DFT results

Crystal	Space group	Case	Functional	Remark	Result
alpha-Al2O3	R-3c	C on O's site next to interstitial H, charge +3	DFT-r2SCAN	-	Bader charge on a single O atom at 2.7 Å from the defect centre -1.67 e; Bader charge on a single Al atom at 2.8 Å from the defect centre 2.51 e; Bader charge on a single O atom at 2.8 Å from the defect centre -1.67 e; Bader charge on a single O atom at 2.9 Å from the defect centre -1.66 e; Bader charge on a single Al atom at 3.0 Å from the defect centre 2.49 e; Bader charge on a single O atom at 3.0 Å from the defect centre -1.67 e
amorphous HfO2 with 6.7 OH per nm²	-	surface O atom (bonded to Hf, and to W of the adsorbate; 0.9 Å below the adsorbate-free surface's top heavy atom) beside intact adsorbed WF6, coverage 0.84 per nm²	r2SCAN on r2SCAN+rVV10 geometries	one small patch, and a learned potential made the glass; partly dissociated, with a bond stretched by over 18%; a bond of the surface opens	ground-state Bader charge of O -0.97 e; Bader charge on core-ionised O, counting the hole's positive charge -0.62 e
α-cristobalite SiO2(101) surface with 4.9 single silanol groups per nm²	-	surface O atom (bonded to Si, and to Al of the adsorbate; 0.3 Å below the adsorbate-free surface's top heavy atom) beside the adsorbed product of the step O-AlMe(OiPr)* + O3 → O-Al(OiPr)(CH2-OOOH)* (earlier: AlMe2(OiPr) monomer binds at O-H and loses Me as CH4), coverage 0.61 per nm²	r2SCAN on r2SCAN+rVV10 geometries	the product may have lower forms	ground-state Bader charge of O -1.62 e; Bader charge on core-ionised O, counting the hole's positive charge -0.89 e
monoclinic zirconium(IV) oxide	-	vanadium replacing Zr, charge +1, atom: O with 1 V at 1.73 Å and 2 Zr at 2.33 to 2.34 Å, 1.7 Å from the defect	DFT-r2SCAN	-	ground-state Bader charge of O -1.07 e; shift in the QTAIM atomic charge of O from its value in the defect-free crystal 0.23 e
OH-terminated amorphous InGaZnO4 (6.9 OH nm⁻²)	-	surface O atom (bonded to H, and to Zr of the adsorbate; accepting an H bond from O, donating an H bond to O; 1.5 Å below the adsorbate-free surface's top heavy atom) beside the adsorbed product of the step O-Zr(NEtMe)3* + H2O → O-Zr(NEtMe)2(OH)* + HNEtMe (earlier: Zr(NEtMe)4 binds at O-H and loses NEtMe as HNEtMe), coverage 0.86 per nm²	r2SCAN on r2SCAN+rVV10 geometries	one small patch, and a learned potential made the glass; the surface is metastable, as it has a lower form; the product may have lower forms	ground-state Bader charge of O -1.34 e; Bader charge on core-ionised O, counting the hole's positive charge -1.03 e